{"compound": "LaMo₂O₆", "space_group": "#7", "method": "r2SCAN+U", "maximum local magnetic moment [μ_B]": 0.98, "net magnetization [T]": 0.00, "E(lowest non-FM order) − E(FM) [meV per magnetic atom]": -40}
{"compound": "MgTi₂Au", "space_group": "#47", "method": "DFT (r2SCAN)", "maximum local magnetic moment [μ_B]": 0.48, "net magnetization [T]": 0.00, "absolute DOS spin polarization at EF [%]": 0.00}
{"compound": "Sc₃GaO₄", "space_group": "#146", "method": "DFT (r2SCAN)", "maximum local magnetic moment [μ_B]": 0.15, "net magnetization [T]": 0.01, "absolute DOS spin polarization at EF [%]": 2}
{"compound": "CrSeS", "space_group": "#12", "method": "r2SCAN+rVV10", "maximum local magnetic moment [μ_B]": 2.43, "net magnetization [T]": 0.44, "absolute DOS spin polarization at EF [%]": 58, "E(lowest non-FM order) − E(FM) [meV per magnetic atom]": 16}
{"compound": "CsCuFe2Se3S", "space_group": "Pc", "method": "DFT (r2SCAN)", "maximum local magnetic moment [μ_B]": 3.37, "net magnetization [T]": 0.00, "E(lowest non-FM order) − E(FM) [meV per magnetic atom]": -396}
{"compound": "AuVCl₆", "space_group": "#14", "method": "r2SCAN+U+rVV10", "maximum local magnetic moment [μ_B]": 1.72, "net magnetization [T]": 0.00, "E(lowest non-FM order) − E(FM) [meV per magnetic atom]": -6}
{"compound": "Rb₇Mn₂I₁₁", "space_group": "#9", "method": "r2SCAN+U+rVV10", "remark": "the magnetic order is undecided", "maximum local magnetic moment [μ_B]": 4.64, "net magnetization [T]": 0.00, "E(lowest non-FM order) − E(FM) [meV per magnetic atom]": 0.0}
{"compound": "FeVO₃", "space_group": "#161", "method": "r2SCANh", "maximum local magnetic moment [μ_B]": 3.85, "net magnetization [T]": 0.00, "E(lowest non-FM order) − E(FM) [meV per magnetic atom]": -178, "observed": "FeVO3 (phase not stated): saturation moment per atom = 0.03 μB (4.2 K, at 11 kG, weak net moment, vibrating coil magnetometer)"}
{"compound": "La₃TiO₆", "space_group": "#2", "method": "r2SCAN+U", "remark": "the magnetic order is undecided", "maximum local magnetic moment [μ_B]": 0.72, "net magnetization [T]": 0.07, "E(lowest non-FM order) − E(FM) [meV per magnetic atom]": 0.0}
{"compound": "SrCu3O4", "space_group": "Pm-3n", "method": "r2SCAN+U", "maximum local magnetic moment [μ_B]": 0.58, "net magnetization [T]": 0.00, "E(lowest non-FM order) − E(FM) [meV per magnetic atom]": -69}
{"compound": "BaWC₂", "space_group": "#1", "method": "r2SCAN+rVV10", "remark": "the magnetic order is undecided", "maximum local magnetic moment [μ_B]": 0.12, "net magnetization [T]": 0.01, "absolute DOS spin polarization at EF [%]": 1}
{"compound": "NiTiSiO₅", "space_group": "#58", "method": "r2SCAN+U", "maximum local magnetic moment [μ_B]": 1.70, "net magnetization [T]": 0.00, "E(lowest non-FM order) − E(FM) [meV per magnetic atom]": -4}
{"compound": "Gd3TiO6", "space_group": "I-4m2", "method": "r2SCAN+U", "remark": "the magnetic order is undecided", "maximum local magnetic moment [μ_B]": 6.91, "net magnetization [T]": 0.00, "E(lowest non-FM order) − E(FM) [meV per magnetic atom]": -2}
{"compound": "TiNbMn₃Fe", "space_group": "#186", "method": "DFT (r2SCAN)", "maximum local magnetic moment [μ_B]": 2.33, "net magnetization [T]": 0.00, "absolute DOS spin polarization at EF [%]": 0.00}
{"compound": "Ti₂FeCoSi", "space_group": "#1", "method": "DFT (r2SCAN)", "maximum local magnetic moment [μ_B]": 2.34, "net magnetization [T]": 0.29, "absolute DOS spin polarization at EF [%]": 1}
{"compound": "LiMg2CoFeS5", "space_group": "P1", "method": "DFT (r2SCAN)", "remark": "the magnetic order is undecided", "maximum local magnetic moment [μ_B]": 3.62, "net magnetization [T]": 0.11, "E(lowest non-FM order) − E(FM) [meV per magnetic atom]": -157}
{"compound": "CoZr₃S₆", "space_group": "#8", "method": "DFT (r2SCAN)", "remark": "the magnetic order is undecided", "maximum local magnetic moment [μ_B]": 1.39, "absolute DOS spin polarization at EF [%]": 93}
{"compound": "FeRhO₃", "space_group": "#194", "method": "r2SCANh", "maximum local magnetic moment [μ_B]": 3.69, "net magnetization [T]": 0.00, "E(lowest non-FM order) − E(FM) [meV per magnetic atom]": -303}
{"compound": "SnVO₃F", "space_group": "#15", "method": "r2SCAN+rVV10", "maximum local magnetic moment [μ_B]": 0.79, "net magnetization [T]": 0.00, "E(lowest non-FM order) − E(FM) [meV per magnetic atom]": -1}
{"compound": "Mn₂Te₂Se", "space_group": "#194", "method": "HSE06+D3", "remark": "the magnetic order is undecided", "maximum local magnetic moment [μ_B]": 4.27, "net magnetization [T]": 0.83, "E(lowest non-FM order) − E(FM) [meV per magnetic atom]": 31}
{"compound": "SrCa₃Cr₄O₈", "space_group": "#25", "method": "r2SCAN+U", "maximum local magnetic moment [μ_B]": 2.80, "net magnetization [T]": 0.00, "E(lowest non-FM order) − E(FM) [meV per magnetic atom]": -255}
{"compound": "TiMo₂Fe", "space_group": "#216", "method": "DFT (r2SCAN)", "maximum local magnetic moment [μ_B]": 2.11, "net magnetization [T]": 0.00, "absolute DOS spin polarization at EF [%]": 0.00, "E(lowest non-FM order) − E(FM) [meV per magnetic atom]": -4}
{"compound": "CuPtO2", "space_group": "Pmna", "method": "r2SCAN+U", "maximum local magnetic moment [μ_B]": 0.64, "net magnetization [T]": 0.00, "E(lowest non-FM order) − E(FM) [meV per magnetic atom]": -20.8}
{"compound": "MnHfTi₃N₄", "space_group": "#129", "method": "DFT (r2SCAN)", "maximum local magnetic moment [μ_B]": 2.89, "net magnetization [T]": 0.00, "absolute DOS spin polarization at EF [%]": 0.00, "E(lowest non-FM order) − E(FM) [meV per magnetic atom]": -47.4}